compound & system & theory & remark & zero-point energy E$_{ZP}$ [eV] \\
\hline
gaseous RhFCl2⁻ & quartet, anion of: dichlorofluororhodium & ωB97X-D3(BJ) & a ground state's spin is unsure & 0.079 \\